DFT results

Crystal; Case; Functional; Remark; Result
the aqueous equilibrium [Cu(H2O)6]²⁺ + C6H6NO6³⁻ ⇌ [Cu(C6H6NO6)(H2O)2]⁻ + 4 H2O; ligand, in any protonation state: nitrilotriacetate; r2SCAN-D4/SMD//B3LYP-D4 with 12 explicit outer waters; "the same calculation in ωB97M-V/SMD missed its lab check; the method's mean absolute error on like measurements is 2.9 log units"; base-10 logarithm of the binding constant K at 25 °C 23.7
amorphous In-Ga oxide (In:Ga = 2:1); "O atom (bonded to 2 In and 1 Ga; 3.82 Å from the defect) at interstitial H (charge -1; as a hydroxyl; nearest metals Ga at 2.5 Å, In at 2.5 Å, In at 2.9 Å, In at 2.9 Å and Ga at 2.9 Å)"; DFT (r2SCAN); "such values missed their lab check; a learned potential made the glass; metals trap two of the electrons, and in HSE06 such forms are almost never as stable as charge +1; includes a lasting rearrangement of the glass"; "nuclear quadrupole coupling constant C_Q of ¹⁷O 5.08 MHz; quadrupolar asymmetry parameter ηQ 0.78"
bare m-ZrO2(-111) surface; ordered monolayer of the amine C6H7N (R-NH2 → RNH2*, R = phenyl), 4.51 molecules per nm², 2 per cell; r2SCAN+rVV10 on rev-vdW-DF2 geometries; "this kind of calculation missed its lab check; such changes were mostly too negative"; ΔΦ (vacuum level shift, no band bending) -1.60 eV
Al(CH3)2Cl adsorbed on the mixed aluminum/iridium-terminated (110) face of IrAl already covered with 7.8 CH3 species per square nanometer; 1.02 nm² cell; rev-vdW-DF2; this method missed its lab check on clean surfaces; energy of adsorption (negative = exothermic) -0.59 eV
atomic I adsorbed on Ru(0001) precovered with 3.1 Me-amd per nm²; 1.59 nm² cell, Me-amd: N,N'-dimethylacetamidinate; optB88-vdW//rev-vdW-DF2; "the same calculation in rev-vdW-DF2 missed its lab check on clean surfaces; the clean surface's cell may differ in width"; E_ads − E_ads(clean surface), positive if weaker 0.49 eV
(101)-oriented alpha-cristobalite SiO2 with 4.9 Q3 Si-OH surface sites per nm²; "band of the O-H stretch of OH bonded to Si (mixed with the O-H stretch of weakly hydrogen-bonded OH bonded to Si; the lower in wavenumber of 2 such; one mode per cell) at the reacting site before the step La-O-H* + HfCl4 → La-O-HfCl3* + HCl (earlier: LaCp3 binds at O-H and loses Cp as CpH, then H2O replaces the grafted group's Cp with OH, releasing CpH (twice)), 1.6 nm² cell"; rev-vdW-DF2; "not checked against measurements; other bonds also changed, which the equation doesn't show"; absolute IR intensity A per cell (E-field perpendicular to the surface) 2.8 km/mol
HCOOH adsorbed on Mo(110) with a precoverage of 3.6 PF3 nm⁻²; 1.12 nm² cell; rev-vdW-DF2; -; "nearest surface Mo distance from adsorbate O 2.14 Å; nearest surface Mo distance from adsorbate C 2.16 Å; max. O-C bond length (adsorbate) 1.44 Å; intramolecular C–H bond length of the adsorbed species 1.10 Å; intramolecular O–H bond length of the adsorbed species 0.99 Å"
CH adsorbed on the (100) facet of NiAl with Al as the terminating layer; -; rev-vdW-DF2; this method missed its lab check; energy of formation from CH4(g) and H2(g) 0.64 eV